Calculated properties

Within HSE06, a vacancy of S beside a vacancy of S in the same plane in free-standing monolayer 1T-HfS2 (remark: a shallow level, mostly set by the cell's size; depends on the cell's size; such values missed their lab check) is found to have an ε(2+/+) − E_v of 1.58 eV, an E_c − ε(2+/+) of 0.60 eV, a vacuum-referenced (+2/+1) charge transition level of -5.48 eV, an ε(+/0) − E_v of 1.92 eV, an E_c − ε(+/0) of 0.27 eV and a vacuum-referenced (+1/0) charge transition level of -5.14 eV.
Within r2SCAN with HSE06 band edges, a substitutional iridium impurity at the gallium site in indium gallium zinc oxide in #160 is found to have a lowest value of q among the stable charge states of -1 e.
The reaction [C7H5O2]* + Ru(tmm)(CO)3 → [C7H5O2]Ru(tmm)(CO)2* + CO (Ru(tmm)(CO)3 = tricarbonyl(trimethylenemethane)ruthenium) at a full inhibitor layer of benzoic acid (bound by PhCOOH + OH* → C7H5O2* + H2O; 0.7 per nm²) on methylated amorphous SiO2 as a model for SiOCH, with 2.8 Si–CH3 nm⁻² and 1.4 OH nm⁻² (1.45 nm² supercell) was studied in optB88-vdW//r2SCAN+rVV10 (remark: not checked against measurements; one patch of a glass that a learned potential made; the slab may have a lower form), where its energy change of reaction from isolated reactants to adsorbed products equals 0.79 eV and its overall reaction energy, separated reactants to separated products equals 0.80 eV.
A surface Si atom (bonded to O, Si and Ge, and to O of the adsorbate; 1.5 Å below the adsorbate-free surface's top heavy atom) beside reacted CO2 (inserted into a surface Ge-Si bond) on Si0.5Ge0.5(100), with OH on each dimer's Si and H on its Ge, on alternate sides of the row (coverage 0.82 per nm²) was studied in PBEsol ΔSCF on r2SCAN+rVV10 geometries (remark: one random arrangement of the alloy; other products may be lower), where its Si 2p3/2 core ionization energy (relative to the vacuum level of the surface with no adsorbate, calibrated using one experimental peak) equals 105.36 eV and its XPS chemical shift of Si 2p3/2 from the substrate component equals 1.60 eV.
the reaction NH3* → NH2* + H* on Ru(0001) precovered with 1.3 chd per nm² (1.59 nm² cell, chd: 1,3-cyclohexadiene) was studied in harmonic transition-state theory on r2SCAN+rVV10//rev-vdW-DF2 (remark: the same calculation in rev-vdW-DF2 missed its lab check on clean surfaces' barriers; the search may have missed a lower arrangement of the layer), where its log10 k_fwd (s⁻¹) at 200 °C equals 2.0, its log10 k_fwd (s⁻¹) at 300 °C equals 3.9, its log10 k_fwd (s⁻¹) at 400 °C equals 5.3 and its log10 k_b (s⁻¹ per site, unit coverages) at 300 °C equals 1.2.
Within vdW-DF2, AlMe3 adsorbed on bare WC(0001), ending in W (coverage 1.14 per nm², intact) (remark: at best metastable, as a reacted form is lower in r2SCAN+rVV10) is found to have a shortest bond from adsorbate Al to surface W of 2.83 Å.
Within HSE06-D3(BJ)//r2SCAN+rVV10 with a ωB97M-V cluster correction, the reaction Cl* + H* → HCl(g) (recombinative desorption) at two bonded surface atoms (Ge-Cl and Ge-H) on otherwise H-saturated Ge(110) (1.36 nm² surface cell) (remark: not checked against measurements) is found to have a reaction energy to the separated products of 2.19 eV, a reaction energy ΔE before by-product desorption, products adsorbed of 1.87 eV and a product desorption energy of 0.32 eV.
Within PBE0-D3(BJ)/SMD//B3LYP-D4, the aqueous-phase scission of the Si-C linkage by F⁻ in the Si(OSiH3)2(OH)-CH3 cluster representing a low-κ organosilicate dielectric (3 additional explicit H₂O, etchant at 1 mol L⁻¹, associative reaction path) (remark: this method missed its lab check) is found to have a complexation free energy at 25 °C (reactant complex minus separated reactants) of 26.8 kJ/mol, a Gibbs free energy of the first transition state (Si-F bond formation) relative to the separated reactants at 25 °C of 64.9 kJ/mol, a Gibbs free energy of the intermediate (adduct) relative to the separated reactants at 25 °C of 53.2 kJ/mol, a relative free energy of TS2 at 25 °C (Si-C cleavage and H transfer, separated reactants taken as zero) of 170.6 kJ/mol and a relative Gibbs energy of the post-reaction complex (25 °C, separated reactants as zero) of -51.3 kJ/mol.
gaseous MoCpF2 (name: (cyclopentadienyl)difluoromolybdenum) was studied in r2SCAN-D4//ωB97X-D3(BJ) (remark: a ground state's spin is unsure), where its ΔE_elec (doublet − quartet) equals 0.09 eV.
A surface Al atom (bonded to 3 O, and to Cl of the adsorbate; 0.3 Å above the adsorbate-free surface's top heavy atom) beside intact adsorbed SiHCl3 on clean α-Al2O3(0001) (0.73 nm⁻² coverage) was studied in r2SCAN ΔSCF on r2SCAN+rVV10 geometries (remark: its lab check passed, but had no case like this; at best metastable, as a reacted form is lower; a bond of the surface opens), where its XPS chemical shift of Al 2p3/2 from the substrate component equals -0.16 eV, its initial-state contribution to the Al 2p3/2 core-level shift relative to the substrate peak equals -0.44 eV and its final-state term of ΔE_B(Al 2p3/2) relative to the substrate peak equals 0.28 eV.
Within a collision-limit estimate on PBE0-D3(BJ) with Lindemann falloff, the gas-phase reaction CH3NHCN → CH3 + NHCN (remark: not checked against measurements) is found to have a log10 of the upper limit to the rate constant in s⁻¹ at 300 °C in 100 Pa of N2 of -11.0.
An O atom (bonded to 3 Co of the surface; one of 3 alike) of reacted O3 (split into 3 × O (on Co)) on clean (0001) surface of cobalt (1.19 nm⁻² coverage) was studied in r2SCAN ΔSCF on r2SCAN+rVV10 geometries (remark: other products may be lower), where its Fermi-referenced O 1s XPS binding energy calibrated to a single measured peak equals 529.22 eV.